First-principles data

Ba2SiS4 [P2_1/m], neutral Ba vacancy (8-fold site), periodic cell with 28 atoms by r2SCAN+rVV10 → cell spin magnetic moment 2 μ_B, highest spin magnetic moment among all atomic sites 0.188 μ_B
LiScHf2O6 [R3], Co substitutional on Li, sublattice concentration 1/4 by r²SCAN → cell spin magnetic moment 2 μ_B, highest spin magnetic moment among all atomic sites 1.968 μ_B
Ba4SrTe5 [R-3m], As substituting for Te (site 2 of 3), 1 in 20 by r²SCAN → cell spin magnetic moment 1 μ_B, highest spin magnetic moment among all atomic sites 0.649 μ_B
RaO [Fm-3m], Y substitutional on Ra, sublattice concentration 1/16 by PBEsol (remark: doubtful: the moment doesn't fit the electron count, so bands are partly filled on this k-mesh) → cell spin magnetic moment 0.774 μ_B, highest spin magnetic moment among all atomic sites 0.024 μ_B
beta′-MoO3 [P21/c], Si substituting for Mo (4-fold site), 1 in 8 by r²SCAN → cell spin magnetic moment 2 μ_B, highest spin magnetic moment among all atomic sites 0.747 μ_B
ordered WS0.5SeTe0.5 [P3m1], neutral W vacancy (next to 3 Se and 3 Te), periodic cell with 24 atoms by optB88-vdW (remark: doubtful) → cell spin magnetic moment 0.218 μ_B, highest spin magnetic moment among all atomic sites 0.036 μ_B
TaPO5 [P4/nmm], neutral P vacancy, 28-atom cell by r²SCAN → cell spin magnetic moment 5 μ_B
BiGaO3 [P2_1/c], Zn substitutional on Ga, sublattice concentration 1/8 by r2SCAN+D3(BJ) → cell spin magnetic moment 1 μ_B, highest spin magnetic moment among all atomic sites 0.202 μ_B
Ca2MnSnSe4 [P2/m], neutral Ca vacancy (site 2 of 2), 32-atom cell by LDA (remark: doubtful) → cell spin magnetic moment 18 μ_B
ordered NaBr0.25I0.75 [Pm-3m], S substitutional on I, sublattice concentration 1/12 by r²SCAN → cell spin magnetic moment 0.994 μ_B, highest spin magnetic moment among all atomic sites 0.494 μ_B
Gd2Ge2O7 [P1], Si substitutional on Ge (site 4 of 4), sublattice concentration 1/8 by PBEsol → cell spin magnetic moment 56 μ_B, highest spin magnetic moment among all atomic sites 6.878 μ_B
delafossite CuGaO2 [R-3m], Mo substituting for Ga, 14.3% Mo by TASK → cell spin magnetic moment 3 μ_B, highest spin magnetic moment among all atomic sites 2.554 μ_B
hexagonal GeSb4Te7 [P-3m1], Ti substitutional on Ge, sublattice concentration 1/4 by rVV10 (remark: doubtful: the moment doesn't fit the electron count, so bands are partly filled on this k-mesh) → cell spin magnetic moment 1.771 μ_B, highest spin magnetic moment among all atomic sites 1.165 μ_B
Rb3NbSe3Te [R3m], neutral native Nb interstitial, periodic cell with 32 atoms by r²SCAN → cell spin magnetic moment 1 μ_B, highest spin magnetic moment among all atomic sites 0.985 μ_B
hexagonal WSi2 [P6_222], Mn substitutional on Si, sublattice concentration 1/18 by r²SCAN (remark: doubtful: the moment doesn't fit the electron count, so bands are partly filled on this k-mesh) → cell spin magnetic moment 3.622 μ_B, highest spin magnetic moment among all atomic sites 3.515 μ_B
InGaS3 [P6_1], Mo substitutional on Ga, sublattice concentration 1/6 by MS0 → cell spin magnetic moment 1.001 μ_B, highest spin magnetic moment among all atomic sites 0.778 μ_B
Li2MnTeO6 [R3], vanadium substitutional on Te, sublattice concentration 1/4 by r²SCAN → cell spin magnetic moment 11 μ_B, highest spin magnetic moment among all atomic sites 2.608 μ_B
full-Heusler Co2FeAl, Sn substitutional on Al, sublattice concentration 1/8 by r²SCAN → cell spin magnetic moment 41.07 μ_B, highest spin magnetic moment among all atomic sites 2.997 μ_B
B-Nb2O5 [C2/c], Zr substitutional on Nb, sublattice concentration 1/8 by r²SCAN → cell spin magnetic moment 1 μ_B, highest spin magnetic moment among all atomic sites 0.636 μ_B
Mg2HgZn3S6 [Cm], Sb substitutional on Zn (site 3 of 3), sublattice concentration 1/9 by LDA → cell spin magnetic moment 0.926 μ_B, highest spin magnetic moment among all atomic sites 0.256 μ_B
K2NiF4-type K2ZnF4, O substitutional on F (6-fold site), sublattice concentration 1/20 by PBEsol → cell spin magnetic moment 1 μ_B, highest spin magnetic moment among all atomic sites 0.644 μ_B
K2H2FeOF5 [C2/c], Ca substitutional on K, sublattice concentration 1/8 by WC → cell spin magnetic moment 19 μ_B, highest spin magnetic moment among all atomic sites 4.050 μ_B
K4MnBr6 [R-3c], neutral K vacancy (8-fold site), 44-atom cell by r2SCAN+rVV10 → cell spin magnetic moment 19 μ_B, highest spin magnetic moment among all atomic sites 4.487 μ_B
TiO2-II [Pbcn], Co substituting for Ti, 1 in 8 by mBEEF → cell spin magnetic moment 1 μ_B, highest spin magnetic moment among all atomic sites 0.529 μ_B
Al2PSb [R3m], Ge substituting for Sb (site 2 of 2), 1 in 8 by PBEsol (remark: doubtful: the moment doesn't fit the electron count, so bands are partly filled on this k-mesh) → cell spin magnetic moment 0.513 μ_B, highest spin magnetic moment among all atomic sites 0.052 μ_B
Y2MnSe4 [I4_1/amd], In substitutional on Mn, sublattice concentration 1/4 by r²SCAN (remark: doubtful: the moment doesn't fit the electron count, so bands are partly filled on this k-mesh) → cell spin magnetic moment 14.89 μ_B, highest spin magnetic moment among all atomic sites 4.511 μ_B
Cs2NaMnH6 [P-3m1], neutral H vacancy, periodic cell with 30 atoms by AM05 → cell spin magnetic moment 9 μ_B, highest spin magnetic moment among all atomic sites 4.042 μ_B
In2PBi [I-42d], Sn substitutional on Bi, sublattice concentration 1/8 by sX-LDA (remark: doubtful) → cell spin magnetic moment 1 μ_B
BaCu2O2 [I4_1/amd], Cs substitutional on Ba, sublattice concentration 1/6 by r2SCAN+rVV10 → cell spin magnetic moment 0.994 μ_B, highest spin magnetic moment among all atomic sites 0.131 μ_B
ZrTaO4 [P-1], vanadium substitutional on Zr, sublattice concentration 1/6 by PBEsol (remark: doubtful) → cell spin magnetic moment 2.474 μ_B
FeAsO4 [C2], Sn substituting for Fe, 1 in 4 by r²SCAN (remark: doubtful: the moment doesn't fit the electron count, so bands are partly filled on this k-mesh) → cell spin magnetic moment 4.715 μ_B, highest spin magnetic moment among all atomic sites 3.777 μ_B
InPS3Se [P1], Cl substitutional on S (site 2 of 3), sublattice concentration 1/18 by r²SCAN → cell spin magnetic moment 1 μ_B, highest spin magnetic moment among all atomic sites 0.247 μ_B